Calculated properties

bare Si(100), with buckled dimers (p(2×2)), surface Si atom (bonded to 3 Si, and to Mg of the adsorbate; 0.1 Å below the adsorbate-free surface's top heavy atom; one of 2 alike) beside the adsorbed product of the step MgCp2 → Mg(C5H5)* + C5H5*, coverage 0.85 per nm² by PBEsol ΔSCF on r2SCAN+rVV10 geometries (remark: its lab check passed, but had no case like this; the product may have lower forms) → Si 2p3/2 BE (vs. E_vac of the adsorbate-free surface, one-point calibration to experiment) 103.91 eV, E_B(Si 2p3/2) − E_B(substrate Si 2p3/2) -0.43 eV